DFT results

formula  space group  theory  density of states within about 0.4 eV of the Fermi energy [states/eV per atom]
Hf4SSe6Te  P3m1, no. 156  r²SCAN+D3(BJ)-ATM  0.131